Computed values

Bi12AlO20 (I23) by r2SCAN -> mass per unit volume 9.19 g/cm^3
KCmW₂O₈ (C2/c) by r2SCAN -> NN W–O separation 1.78 Å, shortest Cm–O bond length 2.35 Å, NN K–O separation 2.84 Å